Computed values

Q: What does r2SCAN+rVV10 give for tetragonal P42/nmc Hf0.5Zr0.5O2 with Sr and Ta substituting 3.12% and 6.25% of the cations, respectively (zero external stress, random alloy modelled by one Zr15Hf14Ta2SrO64 SQS) (remark: the tetragonal cell is distorted, and is tetragonal only on average)?
A: The effective coordination number of Ta is 5.5, the mean bond length of Ta is 1.974 Å, the effective coordination number of Hf is 6.7, the mean bond length of Hf is 2.135 Å, the effective coordination number of Zr is 6.9 and the mean bond length of Zr is 2.158 Å.